DFT results

Within an independent-particle absorption spectrum (r2SCAN+rVV10, shifted to HSE06's gap), As1 Na2 P1 Zn2 [#187] is found to have a birefringence at 589 nm of 0.822, a refractive index at 589 nm of 3.46 and a theoretical height of the onset of absorption above the band gap of 0.06 eV.
TlBH4 [P42/nmc] was studied in r²SCAN, where its scattering efficiency of the strongest Raman line between 1800 and 2800 cm⁻¹ equals 623.6 10⁻⁹ per cm and steradian.